Calculated properties

* amorphous phase of InGaZnO$_4$ (270 K/ps quench), O atom (bonded to 3 In and 1 Zn; 3.63 Å from the defect) at an O vacancy holding two H (charge +2; as one H on metal and a hydroxyl; the missing O was bonded to 1 In, 1 Ga and 2 Zn; nearest metals Ga at 1.8 Å, Zn at 2.1 Å, In at 2.3 Å, Zn at 2.5 Å and Zn at 3.3 Å): r²SCAN (remark: not checked against measurements; a learned potential made the glass; without the cell's charged background, about 0.2 eV higher per unit of positive charge; with the core hole its sign may differ) initial-state O 1s binding energy relative to the average for oxygen in the defect-free film 0.42 eV, change in the atom's initial-state O 1s binding energy on introducing the defect 0.29 eV
* amorphous indium-gallium oxide (3:1 In:Ga), O atom (bonded to 3 In; to 3 In and 1 Ga without the defect; 3.00 Å from the defect) at interstitial H (charge -1; as a hydroxyl; nearest metals In at 2.6 Å, In at 2.6 Å, In at 2.6 Å, In at 2.8 Å and In at 3.1 Å): r²SCAN (remark: not checked against measurements; a learned potential made the glass; it may ionize in a larger cell; metals trap two of the electrons, and in HSE06 such forms are almost never as stable as charge +1; includes a lasting rearrangement of the glass; without the cell's charged background, about 0.2 eV higher per unit of positive charge; with the core hole its sign may differ) initial-state O 1s binding energy relative to the average for oxygen in the defect-free film -0.32 eV, change in the atom's initial-state O 1s binding energy on introducing the defect -0.37 eV
* a-In–Ga–Zn–O with cation ratio In:Ga:Zn = 4:2:3, O atom (bonded to 2 In and 1 Zn; 3.39 Å from the defect) at interstitial H (charge -1; as H on metal; nearest metals In at 2.0 Å, In at 2.0 Å, In at 2.3 Å, Zn at 3.0 Å and Zn at 3.0 Å): r²SCAN (remark: not checked against measurements; a learned potential made the glass; usually not the lowest form at this charge; includes a lasting rearrangement of the glass; without the cell's charged background, about 0.2 eV higher per unit of positive charge; with the core hole its sign may differ) initial-state O 1s binding energy relative to the average for oxygen in the defect-free film -0.27 eV, change in the atom's initial-state O 1s binding energy on introducing the defect 0.05 eV
* a-In–Ga–Zn–O with cation ratio In:Ga:Zn = 1:2:1, O atom (bonded to 2 In, 1 Ga and 1 Zn; 2.81 Å from the defect) at an O vacancy (charge 0; the missing O was bonded to 3 Ga; nearest metals Ga at 1.5 Å, Ga at 1.7 Å, Ga at 2.6 Å, Ga at 3.4 Å and Zn at 3.4 Å): r²SCAN (remark: not checked against measurements; a learned potential made the glass; with the core hole its sign may differ) initial-state O 1s binding energy relative to the average for oxygen in the defect-free film 0.42 eV, change in the atom's initial-state O 1s binding energy on introducing the defect 0.01 eV
* a-In–Ga–Zn–O with cation ratio In:Ga:Zn = 1:3:6, O atom (bonded to 1 In, 1 Ga and 2 Zn; 3.65 Å from the defect) at an O vacancy (charge 0; the missing O was bonded to 2 Ga and 1 Zn; nearest metals Ga at 1.3 Å, Ga at 1.3 Å, Zn at 3.0 Å, Zn at 3.0 Å and Zn at 3.5 Å): r²SCAN (remark: not checked against measurements; a learned potential made the glass; includes a lasting rearrangement of the glass; with the core hole its sign may differ) initial-state O 1s binding energy relative to the average for oxygen in the defect-free film -0.42 eV, change in the atom's initial-state O 1s binding energy on introducing the defect -0.14 eV
* amorphous gallium-zinc oxide (1:5 Ga:Zn), O atom (bonded to 1 Ga and 2 Zn; 2.87 Å from the defect) at an O vacancy (charge 0; the missing O was bonded to 1 Ga and 2 Zn; nearest metals Ga at 1.6 Å, Zn at 1.7 Å, Zn at 2.4 Å, Zn at 2.8 Å and Zn at 2.8 Å): r²SCAN (remark: not checked against measurements; a learned potential made the glass; with the core hole its sign may differ) initial-state O 1s binding energy relative to the average for oxygen in the defect-free film -0.57 eV, change in the atom's initial-state O 1s binding energy on introducing the defect -0.20 eV
* a-In–Ga–Zn–O with cation ratio In:Ga:Zn = 2:1:1, O atom (bonded to 3 In and 1 Ga; 3.67 Å from the defect) at an O vacancy holding two H (charge 0; as two H on metals; the missing O was bonded to 2 In and 2 Zn; nearest metals Zn at 2.0 Å, In at 2.1 Å, In at 2.2 Å, Zn at 2.5 Å and Zn at 3.4 Å): r²SCAN (remark: not checked against measurements; a learned potential made the glass; with the core hole its sign may differ) initial-state O 1s binding energy relative to the average for oxygen in the defect-free film 0.86 eV, change in the atom's initial-state O 1s binding energy on introducing the defect 0.24 eV
* a-In–Ga–Zn–O with cation ratio In:Ga:Zn = 5:1:3, O atom (bonded to 3 In and 1 Zn; 3.06 Å from the defect) at interstitial H (charge +1; as a hydroxyl; nearest metals Zn at 2.4 Å, In at 2.7 Å, Ga at 2.8 Å, In at 2.8 Å and Zn at 3.0 Å): r²SCAN (remark: not checked against measurements; a learned potential made the glass; without the cell's charged background, about 0.2 eV higher per unit of positive charge; with the core hole its sign may differ) initial-state O 1s binding energy relative to the average for oxygen in the defect-free film 0.13 eV, change in the atom's initial-state O 1s binding energy on introducing the defect 0.02 eV
* a-In–Ga–Zn–O with cation ratio In:Ga:Zn = 3:1:2, O atom (neighbours In at 2.09 Å (which has 5 O), In at 2.16 Å (6 O), In at 2.19 Å (6 O); 3.59 Å from the defect) at an O vacancy (charge +2; the missing O was bonded to 2 In and 1 Ga; nearest metals Ga at 2.4 Å, In at 2.6 Å, Ga at 3.2 Å, In at 3.3 Å and Zn at 3.4 Å): r²SCAN (remark: not checked against measurements; a learned potential made the glass; without the cell's charged background, about 0.2 eV higher per unit of positive charge; with the core hole its sign may differ) initial-state O 1s binding energy relative to the average for oxygen in the defect-free film 0.01 eV, change in the atom's initial-state O 1s binding energy on introducing the defect 0.47 eV
* a-In–Ga–Zn–O with cation ratio In:Ga:Zn = 4:1:1, O atom (bonded to 4 In; 2.89 Å from the defect) at an O vacancy holding two H (charge 0; as two H on metals; the missing O was bonded to 3 In and 1 Zn; nearest metals In at 2.1 Å, In at 2.1 Å, In at 2.1 Å, In at 3.3 Å and In at 3.8 Å): r²SCAN (remark: not checked against measurements; a learned potential made the glass; includes a lasting rearrangement of the glass; with the core hole its sign may differ) initial-state O 1s binding energy relative to the average for oxygen in the defect-free film 0.03 eV, change in the atom's initial-state O 1s binding energy on introducing the defect -0.03 eV
* a-In–Ga–Zn–O with cation ratio In:Ga:Zn = 2:3:1, O atom (bonded to 2 In and 2 Ga; 3.77 Å from the defect) at interstitial H (charge -1; as H on metal; nearest metals Zn at 1.6 Å, Ga at 1.9 Å, Zn at 2.3 Å, Ga at 2.8 Å and Ga at 3.0 Å): r²SCAN (remark: not checked against measurements; a learned potential made the glass; usually not the lowest form at this charge; without the cell's charged background, about 0.2 eV higher per unit of positive charge; with the core hole its sign may differ) initial-state O 1s binding energy relative to the average for oxygen in the defect-free film 0.26 eV, change in the atom's initial-state O 1s binding energy on introducing the defect -0.38 eV
* Ga$_2$O$_3$ in the amorphous phase, O atom (bonded to 3 Ga; 3.06 Å from the defect) at an O vacancy (charge +2; the missing O was bonded to 3 Ga; nearest metals Ga at 1.9 Å, Ga at 2.0 Å, Ga at 2.1 Å, Ga at 2.7 Å and Ga at 2.9 Å): r²SCAN (remark: not checked against measurements; a learned potential made the glass; without the cell's charged background, about 0.2 eV higher per unit of positive charge; with the core hole its sign may differ) initial-state O 1s binding energy relative to the average for oxygen in the defect-free film -0.36 eV, change in the atom's initial-state O 1s binding energy on introducing the defect -0.41 eV
* a-In–Ga–Zn–O with cation ratio In:Ga:Zn = 1:1:2, O atom (bonded to 1 In, 1 Ga and 2 Zn; 3.72 Å from the defect) at interstitial H (charge +1; as a hydroxyl; nearest metals Ga at 2.4 Å, Zn at 2.5 Å, Ga at 3.2 Å, In at 3.3 Å and In at 3.6 Å): r²SCAN (remark: not checked against measurements; a learned potential made the glass; without the cell's charged background, about 0.2 eV higher per unit of positive charge; with the core hole its sign may differ) initial-state O 1s binding energy relative to the average for oxygen in the defect-free film 0.39 eV, change in the atom's initial-state O 1s binding energy on introducing the defect 0.01 eV
* In$_2$O$_3$ in the amorphous phase, O atom (bonded to 4 In; 3.56 Å from the defect) at interstitial H (charge -1; as H on metal; nearest metals In at 1.9 Å, In at 1.9 Å, In at 2.7 Å, In at 2.7 Å and In at 3.4 Å): r²SCAN (remark: not checked against measurements; a learned potential made the glass; usually not the lowest form at this charge; includes a lasting rearrangement of the glass; without the cell's charged background, about 0.2 eV higher per unit of positive charge; with the core hole its sign may differ) initial-state O 1s binding energy relative to the average for oxygen in the defect-free film -0.05 eV, change in the atom's initial-state O 1s binding energy on introducing the defect 0.03 eV
* amorphous indium-gallium oxide (2:1 In:Ga), O atom (of a hydroxyl; neighbours In at 2.19 Å (which has 6 O), In at 2.23 Å (6 O), In at 2.40 Å (5 O); H at 0.980 Å; 0.98 Å from the defect) at interstitial H (charge +1; as a hydroxyl; nearest metals In at 2.6 Å, In at 2.6 Å, In at 2.9 Å, In at 3.2 Å and Ga at 3.4 Å): r²SCAN (remark: not checked against measurements; a learned potential made the glass; without the cell's charged background, about 0.2 eV higher per unit of positive charge; with the core hole its sign may differ) initial-state O 1s binding energy relative to the average for oxygen in the defect-free film 1.01 eV, change in the atom's initial-state O 1s binding energy on introducing the defect 1.23 eV
* a-In–Ga–Zn–O with cation ratio In:Ga:Zn = 2:2:1, O atom (bonded to 3 In; 2.68 Å from the defect) at interstitial H (charge -1; as H on metal; nearest metals Zn at 1.6 Å, In at 2.1 Å, Ga at 2.7 Å, In at 2.8 Å and In at 3.3 Å): r²SCAN (remark: not checked against measurements; a learned potential made the glass; usually not the lowest form at this charge; includes a lasting rearrangement of the glass; without the cell's charged background, about 0.2 eV higher per unit of positive charge; with the core hole its sign may differ) initial-state O 1s binding energy relative to the average for oxygen in the defect-free film -0.14 eV, change in the atom's initial-state O 1s binding energy on introducing the defect 0.06 eV
* a-In–Ga–Zn–O with cation ratio In:Ga:Zn = 3:1:1, O atom (bonded to 3 In and 1 Zn; 3.90 Å from the defect) at interstitial H (charge +1; as a hydroxyl; nearest metals In at 2.6 Å, In at 2.6 Å, In at 3.0 Å, Ga at 3.2 Å and In at 3.8 Å): r²SCAN (remark: not checked against measurements; a learned potential made the glass; without the cell's charged background, about 0.2 eV higher per unit of positive charge; with the core hole its sign may differ) initial-state O 1s binding energy relative to the average for oxygen in the defect-free film 0.38 eV, change in the atom's initial-state O 1s binding energy on introducing the defect 0.15 eV